Calculations on ZnSn3O4 [P4mm] with PBE+D3(BJ) (remark: doubtful: the cell is unstable against strain in DFT) yield a stiffness matrix element C11 of 95.76 GPa, a stiffness matrix element C12 of 83.76 GPa, a stiffness matrix element C13 of 14.08 GPa, a stiffness matrix element C33 of 27.55 GPa and a stiffness matrix element C44 of -7.71 GPa. Calculations on hexagonal intermetallic TiCu [P$\bar{6}$m2, No. 187] with MACE-MPA-0 (machine-learned potential) yield a stiffness matrix element C11 of 128.9 GPa, a stiffness matrix element C12 of 153.9 GPa, a stiffness matrix element C13 of 86.08 GPa, a stiffness matrix element C33 of 188.0 GPa and a stiffness matrix element C44 of 23.05 GPa.